DFT results

HSE06 predicts that the Mg-Nb pair (MgHf–NbHf) in monoclinic hafnium(IV) oxide has an E_bind (Fermi level in the middle of the gap, > 0 is attractive) of 0.65 eV, an E_bind (Fermi level at the conduction band minimum, > 0 is attractive) of -0.39 eV and an E_bind (neutral defects, > 0 is attractive) of 2.58 eV.
HSE06 predicts that C on Al's site next to N on O's site in α-Al2O3 in R-3c (remark: C_Al–N_O(+4) has rearranged away from the named sites) has an E_bind ((C_{Al}-N_{O})⁺⁴ from C_{Al}⁺¹ + N_{O}⁺³, > 0 is attractive) of 2.75 eV.